Computed values

## bare α-Al2O3(0001), ligand transfer O* + SiF4 → O-SiF3* + F*, which hands F to a top Al atom (originally bonded to 3 O), 1.37 nm² cell
rev-vdW-DF2//r²SCAN+rVV10 results
remark: not checked against measurements; the saddle may be that of another motion
activation barrier relative to the adsorbed state: 0.36 eV
transition-state energy vs. reactants at infinite separation: -1.65 eV
activation barrier in the reverse direction: 1.37 eV

## amorphous In-Ga-Zn oxide (In:Ga:Zn = 5:1:6), O atom (bonded to 1 In and 3 Zn; 3.76 Å from the defect) at an O vacancy (charge 0; the missing O was bonded to 2 In and 2 Zn; nearest metals In at 1.6 Å, Zn at 1.8 Å, Zn at 2.1 Å, In at 2.3 Å and Ga at 3.7 Å)
r2SCAN results
remark: not checked against measurements; a learned potential made the glass; with the core hole its sign may differ
initial-state O 1s core-level binding energy shift relative to the O average in the defect-free film: -0.03 eV
initial-state chemical shift of the O 1s XPS binding energy from the same atom's defect-free value: -0.29 eV

## HfZrO4 (Pc), interstitial N, polar orthorhombic phase, Hf and Zr in alternate (001) planes, charge -3, on the O site with 2 Zr at 2.04 to 2.16 Å and 1 Hf at 2.13 Å, atom: N with 2 Hf at 2.07 to 2.14 Å, 2 Zr at 2.10 to 2.24 Å and 4 O at 2.32 to 2.53 Å, part of the defect
HSE06 ΔSCF on r²SCAN geometries results
remark: such values missed their lab check; metastable, as the same atoms form a lower defect
N 1s core-level shift with respect to N_O in the -1 charge state: -0.60 eV

## gaseous ZrOI2⁺, doublet, cation of: diiodooxozirconium
ωB97X-D3(BJ) results
distance between Zr and O: 1.689 angstrom
distance from central Zr to ligand I: 2.733 angstrom
bond angle ∠(I–Zr–I): 72 deg
∠I–Zr–O: 109 deg